Computed values

At the r²SCAN+rVV10 level, the reaction Si-O + H2O → Si-OH + H-O of one molecule with one Si-O bond in H-free amorphous silicon oxycarbide with 9 at.% C (Si42C10O64 model) (at the TS for a typical Si–O bond with length 1.63 Å and Si–O–Si angle 139°, attacked Si having 3 O and 1 C neighbors, leaving O having 2 Si) (remark: the glass is a bond-switching model; other bonds change too; the highest of 3 saddles) shows a separation between the Si under attack and the departing O of 1.72 angstrom, a Si(attacked)–O(molecule) distance of 3.86 angstrom, a separation of the migrating hydrogen from the molecule-derived oxygen of 2.11 angstrom and a distance between the leaving O and the transferred H of 1.00 angstrom.

At the r²SCAN+rVV10 level, the reaction Si-O + HF → Si-F + H-O of one molecule with one Si-O bond in organosilicate glass (SiCOH) with CH3/Si = 1/3 (Si30C10O55H30 model) (product structure from scission of a representative 1.62 Å bond in a 132° Si–O–Si bridge, target Si originally bound to 4 O, departing O to 2 Si) (remark: the glass is a bond-switching model) shows a separation between the Si under attack and the departing O of 3.40 angstrom, a Si(attacked)–F(molecule) distance of 1.58 angstrom, a separation of the migrating hydrogen from the molecule-derived fluorine of 3.32 angstrom and a distance between the leaving O and the transferred H of 0.97 angstrom.

According to r²SCAN+rVV10, the reaction Si-O + H2O → Si-OH + H-O of one molecule with one Si-O bond in Zn2SiO4 with an amorphous structure (at one 1.62 Å bond picked as typical, with the attacked Si bonded to 4 O, and the leaving O to 1 Si and 2 Zn at angles of 120° and 141° to the bond, with the molecule beside it, before it reacts) (remark: a learned potential made the glass; other bonds change too) has a separation between the Si under attack and the departing O of 1.63 angstrom, a Si(attacked)–O(molecule) distance of 2.93 angstrom, a separation of the migrating hydrogen from the molecule-derived oxygen of 0.98 angstrom and a distance between the leaving O and the transferred H of 2.31 angstrom.

At the r²SCAN+rVV10 level, the reaction Si-O + HCl → Si-Cl + H-O of one molecule with one Si-O bond in Si27C18O45H54 model of organosilicate glass (SiCOH) with a methyl-to-silicon ratio of 2:3 (in the product formed at one typical bond 1.62 Å long, which had 3 O and 1 C around the attacked silicon and 2 Si around the outgoing oxygen at 150° to the bond) (remark: the glass is a bond-switching model) shows a separation between the Si under attack and the departing O of 3.67 angstrom, a Si(attacked)–Cl(molecule) distance of 2.04 angstrom, a separation of the migrating hydrogen from the molecule-derived chlorine of 2.80 angstrom and a distance between the leaving O and the transferred H of 0.97 angstrom.